Calculated properties

Formula & Symmetry & Functional & Remark & Formation energy from the elements [eV per atom] \\
\hline
CmPd₃ & Pm3̄m & OFR2 & not the ground state; doubtful: it includes the strain energy of another functional's geometry & -0.79 \\
Zr5Sc3Si & Fmm2 & PBEsol & - & -0.16 \\
SrAgCrTe3 & P21/m & BEEF-vdW & doubtful: it includes the strain energy of another functional's geometry & -0.64 \\
Cd₆Zn₆S₉Te₂Se & P31m & PBEsol & - & -0.61 \\